When the reaction 1/2 [CoCl2]2(g) + 2/3 SiH3CH3(g) → Co(s) + 2/3 SiCl3CH3(g) + H2(g) is calculated with optB88-vdW//rev-vdW-DF2 (remark: this method missed its lab check, putting depositions too far uphill), the electronic energy change of the reaction, ΔE is -2.34 eV, the ΔG_rxn (200 °C, each gas at 1 bar) is -2.39 eV, the ΔG_rxn (300 °C, each gas at 1 bar) is -2.39 eV and the ΔG_rxn (400 °C, each gas at 1 bar) is -2.40 eV. When Mo(s) formation from Mo(C₆H₆)₂(g) and 9 CH₃OH(g) with 9 CO(g) and 12 CH₄(g) as by-products is calculated with r²SCAN+rVV10//rev-vdW-DF2 (remark: this method missed its lab check, putting depositions too far uphill), the electronic energy change of the reaction, ΔE is 0.13 eV, the ΔG_rxn (200 °C, each gas at 1 bar) is -8.54 eV, the ΔG_rxn (300 °C, each gas at 1 bar) is -10.10 eV and the ΔG_rxn (400 °C, each gas at 1 bar) is -11.64 eV. When the reaction Ti(N(CH3)2)3Cp(g) + 4 SiH3Cl(g) → TiSi2(s) + CpH(g) + 3 CH3NCH2(g) + 2 SiCl2(g) + 7 H2(g) is calculated with rev-vdW-DF2 (remark: this method missed its lab check, putting depositions too far uphill), the electronic energy change of the reaction, ΔE is 6.50 eV, the ΔG_rxn (200 °C, each gas at 1 bar) is 0.66 eV, the ΔG_rxn (300 °C, each gas at 1 bar) is -0.40 eV and the ΔG_rxn (400 °C, each gas at 1 bar) is -1.46 eV. We ran r²SCAN+rVV10//rev-vdW-DF2 on the reaction Ru(Me-amd)2(CO)2(g) + 1/3 O3(g) → Ru(s) + 2 CH3NC(CH3)NCH2(g) + 2 CO(g) + H2O(g) (Me-amd: N,N'-dimethylacetamidinate) (remark: this method missed its lab check, putting depositions too far uphill) and found that its electronic energy change of the reaction, ΔE is 1.97 eV, its ΔG_rxn (200 °C, each gas at 1 bar) is -0.98 eV, its ΔG_rxn (300 °C, each gas at 1 bar) is -1.53 eV and its ΔG_rxn (400 °C, each gas at 1 bar) is -2.08 eV.